[HSE06] MnFeTi2O6 in R3: calculated E_g = 2.25 eV
[HSE06] YTlO₃ in P3̄c1: calculated E_g = 2.21 eV